With scalar-relativistic r²SCAN, we obtain for a pair of neutral Al and Ga atoms in vacuum (state: lowest found, ratio: interaction energy / unscreened nuclear repulsion energy) (remark: not checked against measurements) a screening function (1.1 Å apart) of 0.00785, a screening function (1.2 Å apart) of 0.00578, a screening function (1.3 Å apart) of 0.00425, a screening function (1.4 Å apart) of 0.00308, a screening function (1.5 Å apart) of 0.00215 and a screening function (1.6 Å apart) of 0.00142.
Calculations on Ga-site Tc in InGaZnO4 (IGZO) (P2/m) (Ga and Zn ordered in rows, charge +3, spin 1/2, about Cs symmetry, nucleus: Tc with 5 O at 1.76 to 2.11 Å, part of the defect and with the most spin) with r²SCAN on HSE06 geometries (remark: not checked against measurements) yield a quadrupole coupling eQVzz/h of ⁹⁹Tc of 33.6 MHz.
Calculations on gaseous TeO2(OH)2 (name: dihydroxodioxotellurium) with B2GP-PLYP-D3(BJ)//ωB97X-D3(BJ) (remark: not checked against measurements) yield a vertical ionization energy of 11.82 eV, an adiabatic ionization energy of 11.04 eV, a vertical electron affinity of 1.13 eV, an adiabatic electron affinity of 2.31 eV and an anion vertical detachment energy of 3.66 eV.
With ωB97M-V/SMD//B3LYP-D4, we obtain for the intermediate species in Ti–O bond rupture via HF attack on TiF3-OTi(OH)3 (a molecular model of TiO2) in aqueous medium (3 further explicit waters, etchant at 1 mol/L, a path on which the metal first binds the new group; at this point: with the bond whole and a new group other than water on the metal) a Ti-O Wiberg bond order (bond to the leaving group) of 0.71, an intrinsic atomic orbital charge on the central Ti of 1.62 e and an intrinsic atomic orbital charge on the leaving O of -0.72 e.
With r²SCAN+rVV10, we obtain for the reaction N-ZrCl3* + NH3 → N-ZrCl2(NH2)* + HCl (co-reactant's ligand exchange; following N-H* + ZrCl4 → N-ZrCl3* + HCl; the grafted Zr is bonded to one N and three NH2 of the surface) on β-Si3N4(0001) substrate with reactive-site densities of 6.0 NH2/nm² and 6.0 NH/nm² (surface cell area 1.50 nm²) (remark: the saddle may be that of another motion) a zero-point correction to the activation barrier (from the adsorbed state) of -0.15 eV and a zero-point correction to the transition-state energy (relative to the separated reactants) of -0.08 eV.
Calculations on Al(CH3CH(CH2)CH3)(Me-amd)* → Al(CH3CH(CH2)CH3)* + Me-amd* on the Al/Sc-terminated Al3Sc(111) surface (Me-amd: N,N'-dimethylacetamidinate) with optB88-vdW//rev-vdW-DF2 (remark: this method puts whole depositions too far uphill) yield a reaction energy (each species adsorbed separately) of 0.07 eV.
Calculations on the Σ3 (110) twist grain boundary in rock-salt TaC with GGA-PBEsol (remark: not checked against measurements) yield a grain boundary energy of 2.929 J/m².
With PBEsol at r²SCAN's lattice, we obtain for an O–N defect pair (O_i–N_i) in silicon-I (defect charge +1, Cs point symmetry) a mean distance from N to 3 Si neighbours (for the defect's N, 64-site cell, one k-point) of 1.744 Å and a mean distance from O to 2 Si neighbours (for the defect's O, 64-site cell, one k-point) of 1.779 Å.
Calculations on a H–B defect pair (H_i–B_C) in 4H-silicon carbide (P6_3mc) (4H polytype, charge -1, spin 1/2, on the quasi-cubic site of C, about Cs symmetry, nucleus: Si with 1 H at 1.68 Å, 3 C at 1.87 to 1.90 Å and 1 B at 1.98 Å, 1.68 Å from the atom with the most spin) with PBEsol on HSE06 geometries (remark: this charge is never the stable one; the isotropic part lacks core polarization) yield an isotropic ²⁹Si hyperfine coupling a of -24.4 MHz and an axial ²⁹Si hyperfine coupling b (A∥ = a + 2b) of -3.02 MHz.
Calculations on Sc-substituted polar orthorhombic Hf0.5Zr0.5O2 with Sc on 6.25% of cation sites and 1.56% of the O sites vacant to compensate it ((111) film with εxx = εyy = +3% in the film plane, one quasirandom Hf15Zr15Sc2O63 supercell, monodomain, index 1 for the long axis, index 3 for the polarization direction relative to fluorite) with r²SCAN (remark: not checked against measurements) yield a piezoelectric constant d33,f of a clamped film (along its normal) of 3.12 pm/V.
Calculations on the gas-phase reaction AsMe3 → AsMe2 + Me with a collision-limit estimate on r²SCAN-D4//PBE0-D3(BJ) (remark: not checked against measurements) yield a log10 of an upper bound on the high-pressure rate constant in s⁻¹ (200 °C) of -8.8, a log10 of an upper bound on the high-pressure rate constant in s⁻¹ (300 °C) of -4.0 and a log10 of an upper bound on the high-pressure rate constant in s⁻¹ (400 °C) of -0.6.
Calculations on a t-HfO2 (110) slab in vacuum (P42/nmc, 6 cation layers) (each surface loses 1 O per 26 Å² cell and gains 2 Cl per O lost, hkl referred to a 3.6 × 3.6 × 5.2 Å cell) with one-shot HSE06 on r²SCAN+rVV10 orbitals and geometries (remark: not checked against measurements; the film left that phase as it relaxed, and what it became depends on the search; the k-mesh can miss a band edge) yield an ionisation energy (mean of both faces) of 8.96 eV, an electron affinity (mean of both faces) of 4.33 eV and a computed band gap (counting any surface states) of 4.63 eV.
With scalar-relativistic r²SCAN, we obtain for a pair of neutral Fe and Cd atoms in vacuum (lowest electronic state identified) an energy of the next electron configuration found above the lowest (1.5 Å apart) of 0.05 eV, an energy of the next electron configuration found above the lowest (1.6 Å apart) of 0.11 eV, an energy of the next electron configuration found above the lowest (1.8 Å apart) of 0.13 eV, an energy of the next electron configuration found above the lowest (2 Å apart) of 0.14 eV, an energy of the next electron configuration found above the lowest (2.2 Å apart) of 0.08 eV and an energy of the next electron configuration found above the lowest (2.4 Å apart) of 0.01 eV.
Calculations on wurtzite AlN with Mg on 16.7% of the cation sites and Ta on 8.33% of the cation sites ((0001) film at +1% biaxial strain, one quasi-random Al36Mg8Ta4N48 cell, lowest unconstrained path found for polarization reversal in 48 formula units) with GGA-PBEsol (remark: not checked against measurements) yield a switching barrier of 74.8 meV per formula unit.
With r²SCAN+rVV10, we obtain for the reaction Cl* + H* → HCl(g) (recombinative desorption) at the two atoms of one dimer (C-Cl and C-H) on otherwise H-covered diamond(001)-2×1 (surface cell area 1.01 nm²) (remark: the saddle covers only part of the step) a Cl-H distance at the transition state (a bond that the reaction forms) of 2.00 Å, a C-H distance at the transition state (a bond that the reaction breaks) of 1.13 Å, a C-Cl distance at the transition state (a bond that the reaction breaks) of 3.56 Å and a lower bound on the transition state's imaginary frequency of 68 cm-1.
Calculations on LaTe3 (Cmcm) (r2SCAN structure, axes a < c < b) with r²SCAN + SOC (remark: without dispersion, so weakly bound layers or chains may lie too far apart) yield a product ρλ of resistivity and mean free path (constant mean free path, along a) of 15.1 ×10⁻¹⁶ Ω m², a product ρλ of resistivity and mean free path (constant mean free path, along b) of 6670 ×10⁻¹⁶ Ω m², a product ρλ of resistivity and mean free path (constant mean free path, along c) of 15.1 ×10⁻¹⁶ Ω m² and a product ρλ of resistivity and mean free path (constant mean free path, from the conductivity's mean over directions) of 22.6 ×10⁻¹⁶ Ω m².
With B3LYP-D4/C-PCM, we obtain for the aqueous cleavage of the B-O bond of B(OH)2-OSi(OH)3 (a cluster model of borosilicate glass) by acid hydrolysis with H3O⁺ (no further explicit waters, etchant at 1 mol/L, associative path) (remark: this method missed its lab check; with so few waters the separated reactants lie too high, so the etchant seems too reactive) a Gibbs energy rise at 25 °C (between the two points that set ωB97M-V's barrier) of 94.1 kJ/mol.
Calculations on the gas-phase reaction MoO2(tBu-amd)2 + NH3 → MoO2(NH2)(tBu-amd) + HtBu-amd (tBu-amd: N,N'-di-tert-butylacetamidinato) with transition-state theory on PBE0-D3(BJ) (remark: not checked against measurements; the barrier from the reactants' complex may be much higher) yield a log10 of the rate per molecule in s⁻¹ under 100 Pa of the co-reactant (200 °C) of -6.4, a log10 of the rate per molecule in s⁻¹ under 100 Pa of the co-reactant (300 °C) of -5.0 and a log10 of the rate per molecule in s⁻¹ under 100 Pa of the co-reactant (400 °C) of -4.0.
With r²SCAN, we obtain for a Ga atom (with a share of the trapped electrons; neighbours O at 1.86, 1.88 and 1.90 Å; nearest metal Ga at 2.52 Å; 1.61 Å from the defect) at an O vacancy (charge 0; the missing O was bonded to 3 Ga; nearest metals Ga at 1.6 Å, Ga at 1.7 Å, Ga at 2.4 Å, Ga at 2.8 Å and Ga at 3.2 Å) in amorphous oxide with a metal composition of In:Ga:Zn = 1:4:1 (remark: such values missed their lab check; a learned potential made the glass) a quadrupole coupling C_Q of ⁷¹Ga of 15.8 MHz and a field-gradient asymmetry η of 0.46.
With r²SCAN+rVV10, we obtain for one H2 molecule in HfSiO4 with an amorphous structure (bottleneck geometry for a single cell: centre to nearest atom of the empty glass 1.95 Å, ring composition 3 Hf, 4 Si and 7 O, shortest guest–glass separation H···O 2.09 Å) (remark: a learned potential made the glass) a length of the hop over the barrier of 4.9 Å, a largest net move of an atom of the glass in the hop over the barrier of 0.1 Å, a barrier of that single hop from its shallower side (at coarser settings) of 0.80 eV and a barrier of that single hop from its deeper side (at coarser settings) of 1.02 eV.
Calculations on a H–F defect pair (H_i–F_O) in rhombohedral lanthanum aluminate (R-3c) (minimum-energy configuration at every charge state) with r²SCAN (remark: the pair may not be bound; not checked against measurements) yield a transition level above valence band (+2/0) of 3.04 eV.
With RPBE//rev-vdW-DF2, we obtain for an adlayer of Me-amd on Al-terminated RuAl(100) (1.61 nm² cell, Me-amd: N,N'-dimethylacetamidinate) (remark: not checked against measurements; a forced packing, past saturation) a mean formation energy per adsorbate (4.3 per nm², against CH4(g), NH3(g) and H2(g)) of 5.68 eV.
Calculations on the gas-phase reaction GaCl2(NHtBu) → GaCl2 + NHtBu with ωB97M-V//PBE0-D3(BJ) (remark: not checked against measurements) yield a bond dissociation enthalpy at 298 K of 335.9 kJ/mol, a Gibbs energy of reaction at 298 K and 1 bar of 283 kJ/mol, a Gibbs energy of reaction at 500 K and 1 bar of 244 kJ/mol and a Gibbs energy of reaction at 700 K and 1 bar of 206 kJ/mol.
Calculations on the reaction Hf(NMe2)4 → C8H23HfN4* + H* (by C-H scission; Hf(NMe2)4 = tetrakis(dimethylamido)hafnium) at a full inhibitor layer of 2,2,6,6-tetramethyl-3,5-heptanedione (enol) (bound by Hthd → C11H19O2* + ½ H2; 1.9 per nm²), less one molecule per cell, on bare Ru(0001) surface (A = 1.57 nm², P = 10 Pa) with transition-state theory on rev-vdW-DF2//r²SCAN+rVV10 (remark: not checked against measurements; assumes that the H is carried off; with estimated vibrations) yield a log10 of the net rate per site in s⁻¹, ignoring competing reactions (150 °C) of 1.4, a log10 of the net rate per site in s⁻¹, ignoring competing reactions (250 °C) of -0.1 and a log10 of the net rate per site in s⁻¹, ignoring competing reactions (350 °C) of -1.2.